Simulation summary

At the rev-vdW-DF2 level, the band of the Si-H stretch of SiH3 bonded to O (the lower in wavenumber of 2 such; one mode per cell) at the reacting site before the step O-SiH3* + H2O → O-SiH2(OH)* + H2 (earlier: SiH3(NiPr2) binds at O-H and loses NiPr2 as HNiPr2) on α-cristobalite SiO$_2$(101) surface with 4.9 single silanol groups per nm² (1.6 nm² cell) shows an avg. bond length (stretching bonds) of 1.497 angstrom.